We ran r2SCAN+rVV10 on Mn2Sc2S5 (manganese scandium sulfide) (P2/c, monoclinic) and found that its theoretical band gap is 1.23 eV.